With r2SCAN+U, we obtain for triclinic MgFeSn₂O₆ (P1) (at 300 K) a third-order anharmonic force in classically sampled thermal configurations as a percent of the harmonic force of 15, a percentage of the inverse lifetime of heat-carrying phonons due to four-phonon collisions of 4 and a coherence contribution to lattice thermal conductivity in percent of 3.
Calculations on orthorhombic inverse perovskite Ca₃GeO (Pnma) (at 600 K) with r2SCAN yield a third-order anharmonic force in classically sampled thermal configurations as a percent of the harmonic force of 21, a percentage of the inverse lifetime of heat-carrying phonons due to four-phonon collisions of 23 and a coherence contribution to lattice thermal conductivity in percent of 31.
Calculations on Sr₂LuNbO₆ double perovskite (at 300 K) with r2SCAN yield a third-order anharmonic force in classically sampled thermal configurations as a percent of the harmonic force of 15, a percentage of the inverse lifetime of heat-carrying phonons due to four-phonon collisions of 12 and a coherence contribution to lattice thermal conductivity in percent of 15.
With r2SCAN+U, we obtain for Zn2GaV3O8 (R-3) (at 600 K) a third-order anharmonic force in classically sampled thermal configurations as a percent of the harmonic force of 22, a percentage of the inverse lifetime of heat-carrying phonons due to four-phonon collisions of 8 and a coherence contribution to lattice thermal conductivity in percent of 5.
With r2SCAN+U, we obtain for tetragonal CoSb₂O₄ (P4₂/m) (at 300 K) a third-order anharmonic force in classically sampled thermal configurations as a percent of the harmonic force of 17, a percentage of the inverse lifetime of heat-carrying phonons due to four-phonon collisions of 21 and a coherence contribution to lattice thermal conductivity in percent of 14.
With r2SCAN, we obtain for cubic AgAlCr₄Se₈ (F-43m) (at 600 K) a third-order anharmonic force in classically sampled thermal configurations as a percent of the harmonic force of 24, a percentage of the inverse lifetime of heat-carrying phonons due to four-phonon collisions of 13 and a coherence contribution to lattice thermal conductivity in percent of 8.
With r2SCAN, we obtain for tetragonal ZnCr₅S₈ (I-4m2) (at 600 K) a third-order anharmonic force in classically sampled thermal configurations as a percent of the harmonic force of 23, a percentage of the inverse lifetime of heat-carrying phonons due to four-phonon collisions of 10 and a coherence contribution to lattice thermal conductivity in percent of 6.
With r2SCAN, we obtain for chalcopyrite AgInS2 (I-42d) (at 300 K) a third-order anharmonic force in classically sampled thermal configurations as a percent of the harmonic force of 24, a percentage of the inverse lifetime of heat-carrying phonons due to four-phonon collisions of 39 and a coherence contribution to lattice thermal conductivity in percent of 11.
Calculations on monoclinic BaNi₃FeO₈ (C2/m) (at 600 K) with r2SCAN+U yield a third-order anharmonic force in classically sampled thermal configurations as a percent of the harmonic force of 19, a percentage of the inverse lifetime of heat-carrying phonons due to four-phonon collisions of 9 and a coherence contribution to lattice thermal conductivity in percent of 7.
With r2SCAN, we obtain for ZnInGaO4 (Cmcm) (at 300 K) a third-order anharmonic force in classically sampled thermal configurations as a percent of the harmonic force of 17, a percentage of the inverse lifetime of heat-carrying phonons due to four-phonon collisions of 8 and a coherence contribution to lattice thermal conductivity in percent of 2.
With r2SCAN+rVV10, we obtain for monoclinic TiSe₃ (P2₁/m) (at 600 K) a third-order anharmonic force in classically sampled thermal configurations as a percent of the harmonic force of 26, a percentage of the inverse lifetime of heat-carrying phonons due to four-phonon collisions of 20 and a coherence contribution to lattice thermal conductivity in percent of 10.
Calculations on tetragonal Ca₃ZnON₂ (P4/mmm) (at 600 K) with r2SCAN yield a third-order anharmonic force in classically sampled thermal configurations as a percent of the harmonic force of 25, a percentage of the inverse lifetime of heat-carrying phonons due to four-phonon collisions of 15 and a coherence contribution to lattice thermal conductivity in percent of 8.
Calculations on tetragonal LiZnPS₄ (I-4) (at 600 K) with r2SCAN yield a third-order anharmonic force in classically sampled thermal configurations as a percent of the harmonic force of 25, a percentage of the inverse lifetime of heat-carrying phonons due to four-phonon collisions of 25 and a coherence contribution to lattice thermal conductivity in percent of 8.
With r2SCAN+rVV10, we obtain for rhombohedral Ge₂SeS (R3m) (at 300 K) a third-order anharmonic force in classically sampled thermal configurations as a percent of the harmonic force of 17, a percentage of the inverse lifetime of heat-carrying phonons due to four-phonon collisions of 16 and a coherence contribution to lattice thermal conductivity in percent of 6.
With r2SCAN, we obtain for NdBi2O4I (P4/mmm) (at 600 K) a third-order anharmonic force in classically sampled thermal configurations as a percent of the harmonic force of 23, a percentage of the inverse lifetime of heat-carrying phonons due to four-phonon collisions of 22 and a coherence contribution to lattice thermal conductivity in percent of 12.
With r2SCAN, we obtain for monoclinic CuP₂ (P2₁/c) (at 600 K) a third-order anharmonic force in classically sampled thermal configurations as a percent of the harmonic force of 25, a percentage of the inverse lifetime of heat-carrying phonons due to four-phonon collisions of 32 and a coherence contribution to lattice thermal conductivity in percent of 18.
Calculations on trigonal InGeAsS (P3m1) (at 300 K) with r2SCAN+rVV10 yield a third-order anharmonic force in classically sampled thermal configurations as a percent of the harmonic force of 17, a percentage of the inverse lifetime of heat-carrying phonons due to four-phonon collisions of 11 and a coherence contribution to lattice thermal conductivity in percent of 0.00.
With r2SCAN, we obtain for SrZn2WN4 (I-42m) (at 300 K) a third-order anharmonic force in classically sampled thermal configurations as a percent of the harmonic force of 16, a percentage of the inverse lifetime of heat-carrying phonons due to four-phonon collisions of 9 and a coherence contribution to lattice thermal conductivity in percent of 4.
With r2SCAN, we obtain for rhombohedral Y₃Mg₂VS₈ (R-3m) (at 600 K) a third-order anharmonic force in classically sampled thermal configurations as a percent of the harmonic force of 27, a percentage of the inverse lifetime of heat-carrying phonons due to four-phonon collisions of 13 and a coherence contribution to lattice thermal conductivity in percent of 13.
With r2SCAN+U, we obtain for monoclinic CoMnSeO₆ (C2/c) (at 300 K) a third-order anharmonic force in classically sampled thermal configurations as a percent of the harmonic force of 12, a percentage of the inverse lifetime of heat-carrying phonons due to four-phonon collisions of 3 and a coherence contribution to lattice thermal conductivity in percent of 2.
Calculations on HgAl2Se4 (Fd-3m) (at 300 K) with r2SCAN yield a third-order anharmonic force in classically sampled thermal configurations as a percent of the harmonic force of 18, a percentage of the inverse lifetime of heat-carrying phonons due to four-phonon collisions of 9 and a coherence contribution to lattice thermal conductivity in percent of 12.
With r2SCAN, we obtain for MgS (R3m) (at 600 K) a third-order anharmonic force in classically sampled thermal configurations as a percent of the harmonic force of 29, a percentage of the inverse lifetime of heat-carrying phonons due to four-phonon collisions of 23 and a coherence contribution to lattice thermal conductivity in percent of 4.
Calculations on 2H delafossite AgAlO₂ (at 600 K) with r2SCAN yield a third-order anharmonic force in classically sampled thermal configurations as a percent of the harmonic force of 21, a percentage of the inverse lifetime of heat-carrying phonons due to four-phonon collisions of 17 and a coherence contribution to lattice thermal conductivity in percent of 2.
Calculations on trigonal BaSrAg₂As₂ (P-3m1) (at 300 K) with r2SCAN+rVV10 yield a third-order anharmonic force in classically sampled thermal configurations as a percent of the harmonic force of 21, a percentage of the inverse lifetime of heat-carrying phonons due to four-phonon collisions of 12 and a coherence contribution to lattice thermal conductivity in percent of 4.